## tetragonal Ca2ZnAs2 (calcium zinc arsenide) in I4/mmm, No. 139
PBEsol+D3(BJ) results
remark: without LO-TO splitting
highest-frequency Γ mode without LO–TO splitting: 339 cm⁻¹

## L12 CuNi3
EAM (force field) results
remark: without LO-TO splitting
highest-frequency Γ mode without LO–TO splitting: 310 cm⁻¹

## Cs2SnI6 in Fm-3m
DFT-LDA results
remark: without LO-TO splitting
highest-frequency Γ mode without LO–TO splitting: 159 cm⁻¹

## tetragonal SnGeC14 in P-42m, No. 111
GGA-PBE results
remark: without LO-TO splitting
highest-frequency Γ mode without LO–TO splitting: 1181 cm⁻¹

## rhombohedral La-Ag compound La2Ag17 in R-3m, No. 166
GGA-PBEsol results
remark: without LO-TO splitting
highest-frequency Γ mode without LO–TO splitting: 222 cm⁻¹

## rhombohedral PbSnSe2 (lead tin selenide) in R-3m, No. 166
MS2 results
remark: without LO-TO splitting
highest-frequency Γ mode without LO–TO splitting: 143 cm⁻¹

## Re3SnC in Pm-3m
optB86b-vdW results
remark: without LO-TO splitting
highest-frequency Γ mode without LO–TO splitting: 612 cm⁻¹

## orthorhombic W3MoO12 (tungsten molybdenum oxide) in Pmm2, No. 25
PET-OMat-S (machine-learned potential) results
remark: without LO-TO splitting
highest-frequency Γ mode without LO–TO splitting: 988 cm⁻¹

## tetragonal YAlN2 (yttrium aluminum nitride) in P4/mmm, No. 123
DFT-LDA results
remark: without LO-TO splitting
highest-frequency Γ mode without LO–TO splitting: 630 cm⁻¹

## InGa2P3 in Cc
DFT-LDA results
remark: without LO-TO splitting
highest-frequency Γ mode without LO–TO splitting: 383 cm⁻¹

## cubic La-Al compound LaAl6 in Pm-3m, No. 221
DFT-LDA results
remark: without LO-TO splitting
highest-frequency Γ mode without LO–TO splitting: 599 cm⁻¹

## rhombohedral KBiTe2 (potassium bismuth telluride) in R-3m, No. 166, +1.6% (0001) biaxial strain
r2SCAN meta-GGA results
remark: without LO-TO splitting
highest-frequency Γ mode without LO–TO splitting: 124 cm⁻¹

## tetragonal ScH2F in P4/mmm, No. 123
GGA-PBEsol results
remark: without LO-TO splitting
highest-frequency Γ mode without LO–TO splitting: 1493 cm⁻¹

## rhombohedral TiMoN2 (titanium molybdenum nitride) in R-3m, No. 166
MACE-MPA-0 (machine-learned potential) results
remark: without LO-TO splitting
highest-frequency Γ mode without LO–TO splitting: 454 cm⁻¹

## tetragonal YInF6 (yttrium indium fluoride) in P4/mmm, No. 123
PET-MAD-S 1.6 (machine-learned potential) results
remark: without LO-TO splitting
highest-frequency Γ mode without LO–TO splitting: 573 cm⁻¹

## trigonal Mg2ZnO3 (magnesium zinc oxide) in P-3m1, No. 164, under uniaxial strain of -1.6% in the [0001] direction
r2SCAN meta-GGA results
remark: without LO-TO splitting
highest-frequency Γ mode without LO–TO splitting: 640 cm⁻¹

## H2MnO2, two-dimensional crystal
r2SCAN meta-GGA results
remark: without LO-TO splitting
highest-frequency Γ mode without LO–TO splitting: 3843 cm⁻¹

## GaSe (gallium selenide), two-dimensional crystal, uniaxial strain εxx = +1%, x ∥ shortest lattice vector
GGA-PBE results
remark: without LO-TO splitting
highest-frequency Γ mode without LO–TO splitting: 293 cm⁻¹

## orthorhombic InGaNSb in Pmm2, No. 25
GGA-PBEsol results
remark: without LO-TO splitting
highest-frequency Γ mode without LO–TO splitting: 539 cm⁻¹

## cubic Sn2HfRuO6 (tin hafnium ruthenium oxide) in Fm-3m, No. 225
MACE-MPA-0 (machine-learned potential) results
remark: without LO-TO splitting
highest-frequency Γ mode without LO–TO splitting: 785 cm⁻¹

## tetragonal TlAlAs2 (thallium aluminum arsenide) in P4/mmm, No. 123, at 1.5 GPa
PET-MAD-S 1.6 (machine-learned potential) results
remark: without LO-TO splitting
highest-frequency Γ mode without LO–TO splitting: 249 cm⁻¹

## MoSe2 (molybdenum selenide), two-dimensional crystal
GGA-PBE results
remark: without LO-TO splitting
highest-frequency Γ mode without LO–TO splitting: 344 cm⁻¹

## trigonal Zn2SeTe in P3m1, No. 156
SevenNet-0 (machine-learned potential) results
remark: without LO-TO splitting
highest-frequency Γ mode without LO–TO splitting: 185 cm⁻¹

## trigonal WMoN2 (tungsten molybdenum nitride) in P-3m1, No. 164
PET-OMat-S (machine-learned potential) results
remark: without LO-TO splitting
highest-frequency Γ mode without LO–TO splitting: 565 cm⁻¹